Calculated properties

bare Cu(111) versus methylated amorphous SiO2 (a model of SiOCH), with 2.8 Si-CH3 and 1.4 OH per nm², initial uptake of bis(ethylcyclopentadienyl)ruthenium after the inhibitor 1,3-dimethylimidazol-2-ylidene (100 Pa; a full layer wherever it stays), precursor at 10 Pa by transition-state theory on rev-vdW-DF2//r2SCAN+rVV10 (no better than guessing on published processes) (remark: this method missed its lab check on sticking probabilities; first steps on ideal surfaces, not a film's selectivity; one patch of a glass that a learned potential made; the limits are for a further step that takes 1 s or no time; the slab may have a lower form; this approach missed its lab check on selectivity; uptake on Cu(111) is rough; uptake on SiOCH may be too high) → lower limit of log10 of the uptake rate on Cu(111) over that on SiOCH (150 °C) -8.1, upper limit of log10 of the uptake rate on Cu(111) over that on SiOCH (150 °C) -5.2